Computed values

According to r²SCANh, InAl3P3Sb in P3m1 has a computed lowest direct bandgap of 1.222 eV.
At the HISS level, beta-As₂Te₃ in R3̄m shows a computed lowest direct bandgap of 0.613 eV. Measurements on As2Te3 (C2/m) find a band gap of 1.0 eV (298 K).